## ordered In0.75Ga0.25Se0.75S0.25 in #156, at 1 GPa
r2SCAN+D3(BJ) results
remark: without LO-TO splitting
top optical phonon: 285 cm⁻¹

## HfTaC2 in #123
SevenNet-l3i5 (machine-learned potential) results
lowest optical phonon at the zone centre (negative if imaginary): 124.4 cm⁻¹

## ZnGa2 in I4/mcm
GGA-PBE results
energy of formation: 0.02 eV per atom

## ordered Sn0.5Si0.5C in #25
PET-OMAD-S (machine-learned potential) results
remark: doubtful: it includes the strain energy of another functional's geometry
energy of formation: 0.69 eV per atom

## Sc5GaN6 in #12
r²SCAN results
energy of formation: -1.83 eV per atom

## InBAl2P4 in Pm
r²SCAN results
remark: doubtful: it includes the strain energy of another functional's geometry
energy of formation: -0.39 eV per atom

## KMgHBr2 in #47, on the lattice of RbMgHBr2
GGA-PBEsol results
mean distance to the nearest neighbour: 2.564 Å
mean distance from the K site to its 8 nearest neighbours: 3.387 Å

## Pb2HfSnO6 in #12
SevenNet-0+D3(BJ) (machine-learned potential) results
energy of formation: -2.12 eV per atom

## Al3PAs2 in #44
SevenNet-l3i5 (machine-learned potential) results
elastic Debye temperature: 381.9 K

## Ge2Sb2Se2Te3 in #8, +1.5% biaxial strain in the (100) plane
HSE results
calculated band gap: 0.00 eV

## Ta3VO10 in Amm2
r²SCAN results
remark: doubtful
hole mass (harmonic mean over directions): 4.828 m_e

## Ge2Si3C3Sn2 in P3m1
rev-vdW-DF2 results
energy of formation: 0.33 eV per atom

## ordered W0.25Mo0.75Se0.5Te1.5 in #6, +0.5% biaxial strain in the (001) plane
rev-vdW-DF2 results
longest distance from Se to its first shell of neighbours: 2.567 Å
strain normal to the (001) plane: -0.268 %

## Ti6GaSb in P-6m2, at 5 GPa
DFT-LDA results
density of states within about 0.2 eV of the Fermi level: 0.989 states/eV per atom

## LiHgP in #216, +3% biaxial strain in the (111) plane, other dimensions held
GGA-PBE results
energy relative to the unstrained cell: 12.58 meV/atom
mean in-plane stress, positive in tension: 3.262 GPa

## Sr2SbPO6 in #225
GGA-PBE results
energy of formation: -2.06 eV per atom

## Zn2PF in #187
r2SCAN+D3(BJ) results
calculated band gap: 0.00 eV

## SbTe4 in P4/mcc, +2.4% biaxial strain in the (001) plane
GGA-PBEsol results
lattice constant a: 6.492 Å
lattice constant c: 7.479 Å
density: 6.661 g/cm³
mean distance to the nearest neighbour: 2.930 Å
shortest distance from Sb to its first shell of neighbours: 3.223 Å
longest distance from Sb to its first shell of neighbours: 3.223 Å

## ordered W0.75Mo0.25Se0.5Te1.5 in #6, -1.5% biaxial strain in the (001) plane
DFT-LDA results
density of states within about 0.4 eV of the Fermi level: 0.279 states/eV per atom

## Ba2NbSnSe6 in #123
RPBE results
remark: doubtful: it includes the strain energy of another functional's geometry
energy of formation: -0.93 eV per atom

## Zn6S5Te in P3m1
GGA-PBEsol results
volume: 20.6 Å³ per atom

## Ti2BiAlO6 in #123, at 10 GPa
r²SCAN results
density of states within about 0.2 eV of the Fermi level: 0.072 states/eV per atom

## ZnAl2O4 spinel, -1.5% biaxial strain in the (001) plane
GLLB-SC results
calculated band gap: 6.57 eV

## CoAgSi2 in #31, at 6 GPa
vdW-DF-C09 results
density of states within about 0.2 eV of the Fermi level: 0.400 states/eV per atom

## TaNb3C4 in Cmmm, -2% biaxial strain in the (001) plane
GGA-PBE results
lattice constant a: 6.209 Å
lattice constant b: 8.787 Å
lattice constant c: 3.208 Å
density: 9.632 g/cm³
mean distance to the nearest neighbour: 2.195 Å
shortest distance from C to its first shell of neighbours: 2.189 Å

## ordered Hf0.6Zr0.4C in #166, +2% uniaxial strain along [0001]
PET-OMat-S (machine-learned potential) results
energy relative to the unstrained cell: 5.869 meV/atom
uniaxial stress, positive in tension: 7.457 GPa

## AlSn2N in #194
WC results
volume: 18.7 Å³ per atom

## cubic ZnS
DFT-LDA results
remark: doubtful: it includes the strain energy of another functional's geometry
energy relative to the P63mc structure: -0.52 meV/atom

## AcI3 in #176
PET-OMat-S (machine-learned potential) results
volume: 43.4 Å³ per atom

## V2Ru21B6 in #225
GGA-PBE results
volume: 12.3 Å³ per atom

## NiPtAg2Cu4 in #123, -1.2% biaxial strain in the (001) plane
GGA-PBEsol results
density of states within about 0.4 eV of the Fermi level: 0.407 states/eV per atom
energy relative to the unstrained cell: 1.188 meV/atom
mean in-plane stress, positive in tension: -1.236 GPa

## ordered In0.5Ga0.5P0.5Sb0.5 in #160, -2.4% uniaxial strain along [0001]
PBE+D3(BJ) results
calculated band gap: 0.00 eV